Calculated properties

monoclinic Cs2Ba2US6 [No. 12], at 300 K
functional: r²SCAN+rVV10
phononic part of the thermal conductivity: 1.2 W/(m·K)
isotopically pure lattice thermal conductivity: 1.2 W/(m·K)
κph with boundary scattering for 100 nm grains: 0.96 W/(m·K)
lattice thermal diffusivity: 1.1 mm²/s
constant-volume heat capacity: 1.09 MJ/(m³ K)
heat-capacity-weighted phonon–phonon linewidth in per cent of frequency: 2.6

trigonal Rb2PtF6 (rubidium hexafluoroplatinate(IV)) [No. 164], at 300 K
functional: r2SCAN
a-axis lattice thermal conductivity: 1.0 W/(m·K)
κ_lat (b axis): 1.0 W/(m·K)
LTC along the c-axis: 0.86 W/(m·K)

alpha-lithium orthoborate, at 300 K
functional: r2SCAN
a-axis lattice thermal conductivity: 8.0 W/(m·K)
κ_lat (b axis): 6.0 W/(m·K)
LTC along the c-axis: 8.0 W/(m·K)

monoclinic Ba2Cd(BO3)2 [No. 12], at 300 K
functional: r2SCAN
a-axis lattice thermal conductivity: 2.3 W/(m·K)
κ_lat (b axis): 2.6 W/(m·K)
LTC along the c-axis: 2.0 W/(m·K)

YBS3 [P21/c], at 600 K
functional: r2SCAN
a-axis lattice thermal conductivity: 1.2 W/(m·K)
κ_lat (b axis): 1.4 W/(m·K)
LTC along the c-axis: 1.3 W/(m·K)

tetragonal MgFe3Cr8O16 [No. 115], at 300 K
functional: r²SCAN+U
phononic part of the thermal conductivity: 19 W/(m·K)
isotopically pure lattice thermal conductivity: 19 W/(m·K)
κph with boundary scattering for 100 nm grains: 7.8 W/(m·K)
lattice thermal diffusivity: 6.5 mm²/s
constant-volume heat capacity: 2.87 MJ/(m³ K)
heat-capacity-weighted phonon–phonon linewidth in per cent of frequency: 0.76

orthorhombic Ba3Al2N4 [No. 52], at 600 K
functional: r2SCAN
phononic part of the thermal conductivity: 1.9 W/(m·K)
isotopically pure lattice thermal conductivity: 1.9 W/(m·K)
κph with boundary scattering for 100 nm grains: 1.8 W/(m·K)
lattice thermal diffusivity: 0.86 mm²/s
constant-volume heat capacity: 2.19 MJ/(m³ K)
heat-capacity-weighted phonon–phonon linewidth in per cent of frequency: 4.2

orthorhombic CsAuS [No. 63], at 300 K
functional: r²SCAN+rVV10
phononic part of the thermal conductivity: 1.2 W/(m·K)
isotopically pure lattice thermal conductivity: 1.2 W/(m·K)
κph with boundary scattering for 100 nm grains: 1.0 W/(m·K)
lattice thermal diffusivity: 0.95 mm²/s
constant-volume heat capacity: 1.22 MJ/(m³ K)
heat-capacity-weighted phonon–phonon linewidth in per cent of frequency: 3.7

trigonal W3MoSe6S2 [No. 156], at 300 K
functional: r²SCAN+rVV10
a-axis lattice thermal conductivity: 72 W/(m·K)
κ_lat (b axis): 72 W/(m·K)
LTC along the c-axis: 1.4 W/(m·K)

trigonal BiScTeO6 [No. 163], at 300 K
functional: r2SCAN
phononic part of the thermal conductivity: 3.6 W/(m·K)
isotopically pure lattice thermal conductivity: 3.6 W/(m·K)
κph with boundary scattering for 100 nm grains: 2.8 W/(m·K)
lattice thermal diffusivity: 1.5 mm²/s
constant-volume heat capacity: 2.35 MJ/(m³ K)
heat-capacity-weighted phonon–phonon linewidth in per cent of frequency: 1.9

monoclinic Sc2VTe4 [No. 8], at 600 K
functional: r²SCAN+rVV10
a-axis lattice thermal conductivity: 1.8 W/(m·K)
κ_lat (b axis): 2.7 W/(m·K)
LTC along the c-axis: 1.7 W/(m·K)

tetragonal Hf3Te2 [No. 139], at 600 K
functional: r²SCAN+rVV10
remark: metallic, and in good metals electrons carry most of the heat; by r2SCAN, their part is 12 W/(m K) at 300 K; the lattice part leaves out scattering by electrons, so may be too high
a-axis lattice thermal conductivity: 5.6 W/(m·K)
κ_lat (b axis): 5.6 W/(m·K)
LTC along the c-axis: 0.66 W/(m·K)